First-principles data

Task: estimate the r²SCAN result for Cu1 Ti1 V1 (space group P4/nmm).
Answer: R at λ = 450 nm 54 %, R at λ = 550 nm 57 %, R at λ = 633 nm 56 % and R at λ = 650 nm 55 %

Q: What does r²SCAN give for Al2 Ni2 Si1 (space group P3̄m1)?
A: The R at λ = 450 nm is 45 %, the R at λ = 550 nm is 46 %, the R at λ = 633 nm is 45 % and the R at λ = 650 nm is 45 %.

Q: What does r²SCAN give for Ca1 In1 Y1 (space group P3m1)?
A: The R at λ = 450 nm is 40 %, the R at λ = 550 nm is 45 %, the R at λ = 633 nm is 51 % and the R at λ = 650 nm is 52 %.

Q: What does r2SCAN+rVV10 give for Y2IrTe (space group R3m)?
A: The R at λ = 450 nm is 40 %, the R at λ = 550 nm is 37 %, the R at λ = 633 nm is 38 % and the R at λ = 650 nm is 39 %.

Q: What does r²SCAN give for SnNb3O6 (space group P63/mcm)?
A: The R at λ = 450 nm is 32 %, the R at λ = 550 nm is 26 %, the R at λ = 633 nm is 26 % and the R at λ = 650 nm is 27 %.

Q: What does r²SCAN give for Ga6 Ir1 Sr2 (space group P3̄m1)?
A: The R at λ = 450 nm is 51 %, the R at λ = 550 nm is 64 %, the R at λ = 633 nm is 66 % and the R at λ = 650 nm is 67 %.

Q: What does r²SCAN give for P1 Sc1 Se1 (space group Pnma)?
A: The R at λ = 450 nm is 46 %, the R at λ = 550 nm is 44 %, the R at λ = 633 nm is 43 % and the R at λ = 650 nm is 43 %.

Q: What does r²SCAN give for SrGdFe4C4 (space group P4/mmm)?
A: The R at λ = 450 nm is 44 %, the R at λ = 550 nm is 48 %, the R at λ = 633 nm is 46 % and the R at λ = 650 nm is 47 %.

Task: estimate the r²SCAN result for Ag1 Ca4 Mg3 (space group P4/mmm).
Answer: R at λ = 450 nm 58 %, R at λ = 550 nm 53 %, R at λ = 633 nm 61 % and R at λ = 650 nm 63 %

Q: What does r²SCAN give for B2 Ru5 Zn1 Zr2 (space group P4/mbm)?
A: The R at λ = 450 nm is 52 %, the R at λ = 550 nm is 46 %, the R at λ = 633 nm is 49 % and the R at λ = 650 nm is 49 %.

Task: estimate the r2SCAN+rVV10 result for B1 Bi1 Y3 (space group Pm3̄m).
Answer: R at λ = 450 nm 39 %, R at λ = 550 nm 41 %, R at λ = 633 nm 48 % and R at λ = 650 nm 49 %

Q: What does r²SCAN give for Ge4 Ir1 (space group Ccce)?
A: The R at λ = 450 nm is 51 %, the R at λ = 550 nm is 51 %, the R at λ = 633 nm is 53 % and the R at λ = 650 nm is 54 %.

Q: What does r²SCAN give for Lu1 Si1 (space group Cmcm)?
A: The R at λ = 450 nm is 47 %, the R at λ = 550 nm is 43 %, the R at λ = 633 nm is 39 % and the R at λ = 650 nm is 39 %.

Task: estimate the r2SCAN+rVV10 result for Sb4 Se1 Y5 (space group I4/mmm).
Answer: R at λ = 450 nm 37 %, R at λ = 550 nm 37 %, R at λ = 633 nm 38 % and R at λ = 650 nm 37 %

Q: What does r²SCAN give for ThWB4 (space group Cmmm)?
A: The R at λ = 450 nm is 42 %, the R at λ = 550 nm is 44 %, the R at λ = 633 nm is 45 % and the R at λ = 650 nm is 45 %.

Q: What does r²SCAN give for Au1 Co2 Ti1 (space group P4/mmm)?
A: The R at λ = 450 nm is 66 %, the R at λ = 550 nm is 66 %, the R at λ = 633 nm is 66 % and the R at λ = 650 nm is 66 %.